N on O's site next to Ti on In's site in bixbyite In2O3 (Ia-3) (in its lowest form at each charge) was studied in HSE (remark: an unsure charge correction; not checked against measurements), where its d(ET − EV)/dp, +3/+2 level equals -40 meV/GPa and its linear pressure coefficient of E_CBM − ε(+3/+2) equals 77 meV/GPa.
Within r²SCAN, N on O's site next to a vacancy of La in rhombohedral LaAlO3 (R-3c) (in its lowest form at each charge) (remark: rough, as the host's stress is far from linear; its two charges lie on unlike sites or axes; not checked against measurements) is found to have a d(ET − EV)/dp, +1/-3 level of 0 meV/GPa and a linear pressure coefficient of E_CBM − ε(+1/-3) of -5 meV/GPa.